Computed values

compound & symmetry & case & theory & remark & specific surface energy [J m⁻²] \\
\hline
SnGeSeTe & R3m & (11-20) surface, 6.3 Å film & SevenNet-l3i5 (machine-learned potential) & - & 0.33 \\
orthorhombic ordered PdGe$_{0.5}$Si$_{0.5}$ & Pmn2$_1$, No. 31 & (100) slab, 3.4 Å film & PBEsol & doubtful: it includes the strain energy of another functional's geometry & 1.39 \\